Calculated properties

According to SevenNet-l3i5 (machine-learned potential), RuNi2Co3 [P-3m1, no. 164] has a K0 of 237 GPa.
In the lab, Ni3Mn (Pm-3m) shows a saturation moment per atom of 1.1 μB (Cu3Au(L1_2) type, ordered, extrapolated to 0 K, highest reported value). According to vdW-DF-cx, Cu3Au-type Ni3Mn has a magnetic moment of 1.1 μB/atom.
According to mBJ, Li2NbAsO6 [R3] (remark: doubtful) has a direction-averaged hole mass mh (harmonic mean) of 3.663 m_0.
According to PBE, GaZnAg4La2 [R-3m, no. 166] has an E_form of -0.2 eV per atom.